Computed values

| Compound | Space group | Case | Method | Remark | Result |
|---|---|---|---|---|---|
| face-centered cubic silver | - | - | DFT (PBEsol) | doubtful | electronic DOS in a window of about ±0.4 eV centered on the Fermi energy 0.325 states/eV per atom |
| AlB2-type yttrium diboride | - | niobium on the yttrium site (Nb_Y), 1 in every 18 substituted | HSE12 | - | electronic DOS in a window of about ±0.4 eV centered on the Fermi energy 0.212 states/eV per atom |
| orthorhombic Mn5Co | #65 | (100)-oriented surface, film thickness 7.0 Å | SOGGA | doubtful | electronic DOS in a window of about ±0.2 eV centered on the Fermi energy 1.367 states/eV per atom; near-E_F spin polarization -12.82 %; largest single-site spin moment (m_max) 3.167 Bohr magnetons |
| trigonal Zr12O3N | #149 | - | r2SCAN meta-GGA | - | electronic DOS in a window of about ±0.4 eV centered on the Fermi energy 0.539 states/eV per atom; E_mix (ref. Zr3O and Zr3N, both P-31c) -2.479 meV atom⁻¹ |
| tetragonal dicobalt boride (Co2B) | #140 | phosphorus on the boron site (P_B), 25% P-doped | PBEsol+DMFT | - | largest screened d-shell local moment in the paramagnetic phase 0.415 Bohr magnetons; max. d-shell μ_inst 1.469 Bohr magnetons |
| Hg2As3Br | C2/c | - | DFT (PBEsol) | - | atomic volume 25.1 Å³/atom |
| Zn4B6O13 | I-43m | Ga substituting for Zn, 1 in 8 | DFT (PBEsol) | - | total spin magnetic moment of the cell 0.938 Bohr magnetons; largest single-site spin moment (m_max) 0.130 Bohr magnetons |
| cubic SrPd4In | #216 | neutral antisite palladium on the indium sublattice (Pd_In), simulation box of 24 atoms | r2SCAN meta-GGA | - | average outward movement of the atoms coordinating the defect site -0.006 Å; largest atomic shift in the host crystal 0.140 Å |
| orthorhombic WVS4 | #51 | 2D sheet, 2 layers thick | rev-vdW-DF2 | - | WF 6.09 eV |
| orthorhombic ordered In0.6Al0.4N | #44 | neutral aluminum vacancy (V_Al), 30-atom supercell, referenced to the pure elements | r2SCAN meta-GGA | - | formation energy 9.00 eV |
| orthorhombic V3C2 | #63 | - | vdW-DF-cx | - | electronic DOS in a window of about ±0.4 eV centered on the Fermi energy 0.510 states/eV per atom |
| MnCo5Ga2 | I4/mmm | (100) surface, 4.0 Å film | HISS | - | net spin moment 1.71 μB per atom |
| trigonal LaScCu3Ni | #156 | - | r2SCAN meta-GGA | - | electronic DOS in a window of about ±0.4 eV centered on the Fermi energy 0.643 states/eV per atom; E_mix (ref. LaScCu4 and LaScNi4, both P6/mmm) -3.483 meV atom⁻¹ |
| cubic HfRuFeGa | #216 | - | DFT (PBEsol) | - | atomic volume 14.1 Å³/atom |
| Y6NiBr10 | P-1 | Te substituting for Br (site 4 of 5), 1 in 20 | DFT (PBEsol) | doubtful | total spin magnetic moment of the cell 0.499 Bohr magnetons; largest single-site spin moment (m_max) 0.024 Bohr magnetons |
| Hf9Zr13Ta2N24 | P31m | close pair | HSE06 hybrid DFT | - | electronic DOS in a window of about ±0.4 eV centered on the Fermi energy 0.216 states/eV per atom |